First-principles data

cubic ordered Mg0.5Zn0.5Pt3 [Fm-3m, No. 225], -0.8% biaxial strain in the (111) plane; DFT-HSE06; volume 14.7 Å³ per atom